{"compound": "adsorbate-free Rh (111) facet", "system": "C atom (in C2H6N; bonded to 3 H and N; one of 2 alike) of the adsorbed product of the step SiMe3(NMe2) → SiMe3* + NMe2*, coverage 1.01 per nm²", "method": "r²SCAN+rVV10", "remark": "the product may have lower forms", "length of the shortest carbon–hydrogen bond [Å]": 1.10, "length of the longest carbon–hydrogen bond [Å]": 1.11, "bond distance R(C–N) [Å]": 1.47, "z − z(top heavy atom of the adsorbate-free surface) [Å]": 2.6}
{"compound": "monoclinic ZrO₂(1̄11) hydroxylated to 4.5 bridged OH groups/nm²", "system": "C atom (bonded to 3 H and C) of intact adsorbed EtI, coverage 0.75 per nm²", "method": "r²SCAN+rVV10", "length of the shortest carbon–hydrogen bond [Å]": 1.09, "length of the longest carbon–hydrogen bond [Å]": 1.10, "bond distance R(C–C) [Å]": 1.51, "z − z(top heavy atom of the adsorbate-free surface) [Å]": 2.4}
{"compound": "W(110)-(2×1) with 0.5 ML of O in threefold hollow sites", "system": "C atom (in C2H6N; bonded to 3 H and N; one of 2 alike) of the adsorbed product of the step Ti(NMe2)4 → Ti(NMe2)3* + NMe2*, coverage 0.88 per nm²", "method": "r²SCAN+rVV10", "remark": "the product may have lower forms", "length of the shortest carbon–hydrogen bond [Å]": 1.09, "length of the longest carbon–hydrogen bond [Å]": 1.10, "bond distance R(C–N) [Å]": 1.48, "z − z(top heavy atom of the adsorbate-free surface) [Å]": 1.7}
{"compound": "F-terminated α-cristobalite SiO₂(101) (4.9 F/nm²)", "system": "C atom (bonded to 3 H and N; one of 8 alike) of intact adsorbed Sn(NMe2)4, coverage 0.61 per nm²", "method": "r²SCAN+rVV10", "length of the shortest carbon–hydrogen bond [Å]": 1.09, "length of the longest carbon–hydrogen bond [Å]": 1.10, "bond distance R(C–N) [Å]": 1.45, "z − z(top heavy atom of the adsorbate-free surface) [Å]": 4.5}
{"compound": "amorphous HfO2 with 6.7 OH per nm²", "system": "C atom (in C9H17N2Zr; bonded to 3 H and N; C-N 1.46 Å; one of 3 alike) of the adsorbed product of the step O-H* + ZrCp(NMe2)3 → O-Zr(C5H5)(NMe2)2* + HNMe2, coverage 0.84 per nm²", "method": "r²SCAN+rVV10", "remark": "one small patch, and a learned potential made the glass; the product may have lower forms", "length of the shortest carbon–hydrogen bond [Å]": 1.09, "length of the longest carbon–hydrogen bond [Å]": 1.10, "z − z(top heavy atom of the adsorbate-free surface) [Å]": -0.6}
{"compound": "surface-hydroxylated (0001) α-Al₂O₃ (areal density of bridging OH = 15.3 nm⁻²)", "system": "C atom (in C4H13AlNO; bonded to 3 H and C) of the adsorbed product of the step O-AlH2(NEtMe2)* + H2O → O-AlH(OH)(NEtMe2)* + H2 (earlier: AlH3(NEtMe2) binds at O-H and loses H as H2), coverage 0.73 per nm²", "method": "r²SCAN+rVV10", "remark": "the product may have lower forms", "length of the shortest carbon–hydrogen bond [Å]": 1.09, "length of the longest carbon–hydrogen bond [Å]": 1.10, "bond distance R(C–C) [Å]": 1.52, "z − z(top heavy atom of the adsorbate-free surface) [Å]": 3.0}